With HSE06 on r2SCAN geometries, we obtain for a Zn atom (bonded to 4 O; 3.07 Å from the defect) at interstitial H (charge -1; as H on metal; nearest metals Zn at 1.7 Å, In at 1.8 Å, In at 3.1 Å, Zn at 3.1 Å and In at 3.3 Å) in amorphous InZnO_x (In/Zn = 1/1) (remark: such values missed their lab check; a learned potential made the glass; usually not the lowest form at this charge; includes a lasting rearrangement of the glass; the sign means little, as η is near 1) an electric quadrupole interaction constant C_Q(⁶⁷Zn) of -17.9 MHz.